Calculated properties

Within ωB97X-D3(BJ), gaseous Si(NHtBu)2⁺ (doublet, cation of: bis(tert-butylamido)silicon) is found to have a vibrational zero-point energy of 7.599 eV. gaseous CHBrI2 (name: bromodiiodomethane) was studied in ωB97X-D3(BJ), where its vibrational zero-point energy equals 0.486 eV, its smallest harmonic wavenumber equals 113 cm^-1 and its highest harmonic frequency equals 3217 cm^-1. gaseous MgI(OH)⁺ (doublet, cation of: hydroxoiodomagnesium) was studied in ωB97X-D3(BJ), where its vibrational zero-point energy equals 0.356 eV, its smallest harmonic wavenumber equals 57 cm^-1 and its highest harmonic frequency equals 4052 cm^-1. gaseous InH2(NHtBu)⁺ (doublet, cation of: (tert-butylamido)dihydridoindium) was studied in ωB97X-D3(BJ), where its vibrational zero-point energy equals 4.076 eV. gaseous TiOI⁺ (singlet, cation of: iodooxotitanium) was studied in ωB97X-D3(BJ), where its vibrational zero-point energy equals 0.109 eV. gaseous ZnCl(OPh)⁺ (doublet, cation of: chloro(phenoxo)zinc) was studied in ωB97X-D3(BJ), where its vibrational zero-point energy equals 2.612 eV. gaseous Cu(acac)2 (name: bis(acetylacetonato)copper) was studied in ωB97X-D3(BJ), where its vibrational zero-point energy equals 6.192 eV. Within ωB97X-D3(BJ), gaseous Mo(MeCp)2⁺ (quartet, cation of: bis(methylcyclopentadienyl)molybdenum) is found to have a vibrational zero-point energy of 6.164 eV. gaseous GaMe2(acac) (name: (acetylacetonato)dimethylgallium) was studied in ωB97X-D3(BJ), where its vibrational zero-point energy equals 5.054 eV. Within ωB97X-D3(BJ), gaseous SiH2(NEt2)2⁺ (doublet, cation of: bis(diethylamino)silane (BDEAS)) is found to have a vibrational zero-point energy of 8.143 eV. Within ωB97X-D3(BJ), gaseous ReO2F3 (name: trifluorodioxorhenium) is found to have a vibrational zero-point energy of 0.390 eV, a smallest harmonic wavenumber of 95 cm^-1 and a highest harmonic frequency of 1128 cm^-1. Within ωB97X-D3(BJ), gaseous VCl (name: vanadium monochloride) is found to have a vibrational zero-point energy of 0.025 eV and a vibrational frequency (harmonic) of 403 cm^-1.